Calculated properties

formula  space group  system  method  E_vac − EF [eV]
Zn4Cu4Hf  I4/mmm  (110) facet, 11.9-Å-thick slab  PBEsol  4.53
SnPd2BaSb  P4/nmm  (100) facet, 9.3-Å-thick slab  PBEsol  3.87
Fe3As  P63/mmc  (0001) facet, 6.3-Å-thick slab  r²SCAN  4.53
SnInPt2Ba  P21/m  (010) facet, 9.3-Å-thick slab  HSE06  3.55